Sc2CuC2 (space group No. 12), -2% uniaxial strain along [001]; PBEsol; atomic volume 13.2 Å³ per atom
L12 ScIr3, at 2 GPa; r2SCAN; atomic volume 14.9 Å³ per atom
ordered Ge0.75Si0.25 (space group No. 12), +1% uniaxial strain along [100]; r2SCAN; atomic volume 22.2 Å³ per atom
MgAuSb (space group No. 216), -1% biaxial strain in the (001) plane; HSE06; atomic volume 22.4 Å³ per atom